Task: estimate the r2SCAN-L result for Pd substituting for Cu in Ni2CuZn5 (I4/mmm) (1 in 4).
Answer: density of states N(E) averaged over approximately E_F ± 0.4 eV 0.407 states/eV per atom

Q: What does rev-vdW-DF2 give for a sheet of ε-InSe (1 monolayer)?
A: The electron effective mass m* is 0.18 m₀.

Q: What does PET-MAD-S 1.6 (machine-learned potential) give for Ti-site Zr in intermetallic TiNb₅ (C2/m) (site fraction 1/4)?
A: The energy of substitution is 0.23 eV.

Task: estimate the DFT (PBEsol) result for intermetallic Ti₅In₂Sn (I4/mmm).
Answer: mean atomic volume 17.9 Å³ per atom

Q: What does optB88-vdW give for NbHf₃CN₂ (Imm2) (remark: doubtful: it includes the strain energy of another functional's geometry)?
A: The E_form is -1.39 eV atom⁻¹.

Task: estimate the HSE06 hybrid DFT result for Li at a substitutional site in hcp Ag (2.78% Li substitution).
Answer: density of states N(E) averaged over approximately E_F ± 0.4 eV 0.239 states/eV per atom

Q: What does HSE06 hybrid DFT give for the (110) surface of ScTe (P4/nmm) (8.4 Å film) (remark: doubtful)?
A: The work function Φ is 3.19 eV.

Q: What does DFT (PBEsol) give for Mn-site W in τ-AlMn (site fraction 1/16)?
A: The energy of substitution is 1.12 eV.